According to r²SCAN, TiVMoSe₄ (space group Cm, #8) has a modulus of rigidity (G) of 56 GPa and a Young's modulus of 136 GPa.

According to r2SCAN+rVV10, the (102) surface of SrIr2In2 (space group I4/mmm) has a workfunction of 3.56 eV.